Computed values

| Compound | System | Method | Remark | Isotropic ¹¹⁹Sn hyperfine coupling constant A_iso [MHz] | Axial component b of the tin-119 hyperfine tensor (A∥ = A_iso + 2b) [MHz] |
|---|---|---|---|---|---|
| rutile SnO2 | Sn vacancy, charge -2, spin 1, about Ci symmetry, nucleus: Sn with 6 O at 1.96 to 2.10 Å, 3.83 Å from the atom with the most spin, mean of 2 alike | r²SCAN on HSE06 geometries | this charge is never the stable one; the isotropic part lacks core polarization | 17.8 | -0.21 |